We ran LAK on r2SCAN geometries on GaAlAs2:Si (P-4m2, 12.5% of Ga sites, [Si] = 1.4×10²¹ cm⁻³) (ordered alloy, periodic array of neutral dopants, at the undoped r2SCAN lattice, no spin-orbit coupling) (remark: not checked against measurements) and found that its impurity scattering potential for electrons (rms matrix element times cell volume) at q = 1.11 Å⁻¹ and 0.00 eV from the conduction band edge is 75 eV Å³.
When an O atom (in C11H10Co2O5; bonded to C, and to Hf of the surface; one of 2 alike) of the adsorbed product of the step CCTBA → CO* + C11H10Co2O5* (CCTBA dissociates at its Co-C bond) on bare monoclinic-phase HfO2 (-111) substrate (coverage 0.76 per nm²) is calculated with r2SCAN on r2SCAN+rVV10 geometries (remark: the product may have lower forms), the ground-state q_Bader(O) is -1.24 e and the range of initial-state O 1s core-level shifts among like atoms (max − min) is 0.10 eV.
We ran GGA-PBEsol on the band of the O-H stretch of weakly hydrogen-bonded OH bonded to Si (the lower in wavenumber of 2 such; one mode per cell) at the reacting site before the step O-H* + SiH3(NiPr2) → O-SiH3* + HNiPr2 on α-cristobalite SiO2(101) with 4.9 single silanols per nm² (1.6 nm² cell) (remark: such values missed their lab check in r2SCAN+rVV10) and found that its vibrational frequency in the harmonic approximation is 3493 1/cm.
We ran r2SCAN meta-GGA on a-InGaZnO4 (cooled at 3 K/ps) with interstitial H (168-atom sample no. 1, Fermi level at the conduction band minimum, against ½H2) (remark: a learned potential made the glass; the activation energy is too high, to judge by measurements; corrected for the glass's own relaxation) and found that its combined formation (lowest) and long-range migration energy, E_f + E_b, in the +1 charge state is 0.10 eV.